First-principles data

When Ca+Si co-substituted rocksalt GaN (cation-site fractions: 8.33% Ca, 8.33% Si) (fully relaxed, single Ga40Ca4Si4N48 SQS) is calculated with r2SCAN+rVV10 (remark: this method missed its lab check), the energy relative to the wurtzite phase is 711.8 meV per formula unit. When In-doped layered hexagonal GaN (8.33% of cation sites, layers held flat) (fully relaxed, single Ga44In4N48 SQS) is calculated with PBEsol (remark: not checked against measurements), the energy relative to the wurtzite phase is 452.6 meV per formula unit. We ran PBEsol on Mg+Ti co-substituted AlN in the zinc blende structure (cation site fractions: Mg 4.17%, Ti 4.17%) (fully relaxed, single Al44Mg2Ti2N48 SQS) (remark: not checked against measurements) and found that its energy relative to the wurtzite phase is 57.5 meV per formula unit. We ran HSE06 on r2SCAN+rVV10 geometries on zinc-blende-type GaN alloyed with Si, with cation-site fractions of 12.5% Si and 4.17% compensating vacancies (fully relaxed, single Ga40Si6N48 SQS) (remark: not checked against measurements) and found that its energy relative to the wurtzite phase is 19.5 meV per formula unit. We ran r2SCAN+rVV10 on layered hexagonal (held flat) GaN with Be on 18.8% of the cation sites and compensating vacancies on 6.25% of the N sites (stress-free, one quasi-random Ga39Be9N45 cell) (remark: not checked against measurements) and found that its energy relative to the wurtzite phase is 406.9 meV per formula unit. When Mg+Hf co-substituted GaN in the zinc blende structure (cation site fractions: Mg 12.5%, Hf 12.5%) (fully relaxed, single Ga36Mg6Hf6N48 SQS) is calculated with PBEsol (remark: not checked against measurements), the energy relative to the wurtzite phase is 12.9 meV per formula unit. We ran r2SCAN on silicon-doped rocksalt AlN, dopant site fraction 6.25%, compensating cation-vacancy site fraction 2.08% (fully relaxed, single Al44Si3N48 SQS) (remark: the same calculation in r2SCAN+rVV10 missed its lab check) and found that its energy relative to the wurtzite phase is 342.8 meV per formula unit. When Sc-doped rocksalt GaN with 50% of the cation sites substituted (fully relaxed, single Ga24Sc24N48 SQS) is calculated with r2SCAN (remark: the same calculation in r2SCAN+rVV10 missed its lab check), the energy relative to the wurtzite phase is 190.6 meV per formula unit.